crystal & space group & system & method & remark & result \\
\hline
a-In–Ga–Zn–O with cation ratio In:Ga:Zn = 4:1:1 & - & 20 O atoms (those within 4 Å of the defect) at an O vacancy holding one H (charge -1; as H on metal; the missing O was bonded to 2 In and 1 Ga; nearest metals In at 1.7 Å, In at 1.8 Å, In at 2.1 Å, In at 3.0 Å and In at 3.6 Å) & DFT (r2SCAN) & not checked against measurements; a learned potential made the glass; it may ionize in a larger cell; metals trap two of the electrons, and in HSE06 such forms are almost never as stable as charge +1; without the cell's charged background, about 0.2 eV higher per unit of positive charge & average defect-induced change in the initial-state O 1s binding energy of the same atoms -0.05 eV \\
gaseous GaH2 & - & name: gallium dihydride & PBE0-D3(BJ)//ωB97X-D3(BJ) & not checked against measurements & vertical ionization potential 8.02 eV; adiabatic ionisation energy 7.04 eV; vertical electron affinity (VEA) 0.68 eV; electron affinity E(optimized neutral) − E(optimized anion) 1.12 eV; negative-ion vertical detachment energy 1.46 eV \\
gas-phase electron-impact dissociative ionization GeH₂(PH₃) + e⁻ → H⁺ + GeH(PH₃) + 2e⁻ & - & - & r2SCAN-D4//ωB97X-D3(BJ) & not checked against measurements & reaction threshold energy from thermochemistry at 0 K 16.43 eV \\
wurtzite-type AlN with zinc substituted on 16.7% and titanium on 16.7% of the cation sites & - & (0001) growth plane, -1% biaxial strain, one quasi-random Al₃₂Zn₈Ti₈N₄₈ simulation cell, free of domain walls & r2SCAN+rVV10 & not checked against measurements & e33 piezoelectric coefficient 1.34 C/m²; e31 piezoelectric coefficient -0.60 C/m²; e15 piezoelectric coefficient -0.30 C/m²; substrate-clamped piezoelectric coefficient (e31,f) -1.12 C/m² \\
amorphous Ta2O5 with 4.7 OH per nm² & - & reaction O-H* + Mo(PhEt)2 → O-Mo(PhEt)(PhEt·H)* (Mo(PhEt)2 = bis(ethylbenzene)molybdenum), 1.27 nm² cell, gas at 10 Pa & transition-state theory on optB88-vdW//r2SCAN+rVV10 & r2SCAN+rVV10 missed its lab check on sticking probabilities; a lower path may exist; crowded by its periodic images; one patch of a glass that a learned potential made; the slab has a lower form & Arrhenius activation energy for reaction from the adsorbed state (250 °C) 1.12 eV; log10 of the rate constant from the adsorbed state in s⁻¹ at 250 °C 1.7; log10 of forward reaction events per site per second at 250 °C, disregarding the reverse reaction 1.2 \\
alpha-AlF3 & R-3c & As on F's site & DD-RSH-CAM & - & ZPL energy for electron capture by the +2 charge state 7.78 eV; relaxation energy for electron capture in charge state +2 2.66 eV; average phonon energy for electron capture in charge state +2 56 meV; lower limit on the Huang–Rhys factor for electron capture by a center of charge +2 47.6; classical ΔEb for nonradiative electron capture at charge +2 2.47 eV; vertical emission energy for radiative electron capture by the +2 state 5.12 eV \\
HfO₂ (hafnium oxide) & P2₁/c & (100) cleavage, isostructural with baddeleyite, a < b < c, beta = 100 deg, cleavage plane between adjacent O layers 0.72 Å apart in the bulk & DFT (r2SCAN) & - & normal traction Tn at rigid opening δ = 1.4 Å 14.8 GPa; normal traction Tn at rigid opening δ = 1.9 Å 6.79 GPa; normal traction Tn at rigid opening δ = 2.6 Å 2.38 GPa; normal traction Tn at rigid opening δ = 3.6 Å 0.55 GPa \\
gas-phase electron-impact dissociative ionization MoOCl + e⁻ → O⁺ + MoCl + 2e⁻ & - & - & CCSD(T)//ωB97X-D3(BJ) & not checked against measurements; a large triples correction & reaction threshold energy from thermochemistry at 0 K 19.87 eV \\